| formula | case | theory | remark | I 3d5/2 core-level binding energy (CLBE, from the surface's pre-adsorption vacuum level, aligned to one measured peak) [eV] |
|---|---|---|---|---|
| bare α-Al2O3 (0001) substrate | I atom (bonded to Ti, and to Al of the surface; I-Ti 2.88 Å, I-surface Al 2.61 Å) of intact adsorbed TiI4, θ = 0.73 nm⁻² | PBEsol ΔSCF on r2SCAN+rVV10 geometries | its lab check passed, but had no case like this; partly dissociated, with a bond stretched by over 18%; at best metastable, as a reacted form is lower | 625.14 |